Simulation summary

La3YSc2O9 [P3m1]
functional: MACE-MPA-0 (machine-learned potential)
lowest ω_opt(Γ) (< 0 if imaginary): 32.08 1/cm

As1 Nb3 P3 Ta1 [Cm], under 15 GPa
functional: PBEsol
mean atomic volume: 15 Å3/atom